Computed values

InAs0.378Sb0.622 (F-43m), random alloy by HSE06 hybrid DFT => bandgap calculated with spin–orbit coupling (SOC) 0.05 eV, calculated bandgap bowing coefficient b 0.65 eV
CuAl0.625In0.375Se2 (I-42d), random solid solution by HSE06 hybrid DFT => bandgap calculated with spin–orbit coupling (SOC) 1.54 eV, calculated bandgap bowing coefficient b 0.59 eV